Computed values

formula  space group  functional  imaginary part of the interband dielectric function at 3 eV  imaginary part of the interband dielectric function at 5 eV
IrAlSr₂O₆  Fm-3m  r²SCAN  2.2  0.91
Ta₄C₂AsP  P-6m2  r²SCAN  15  11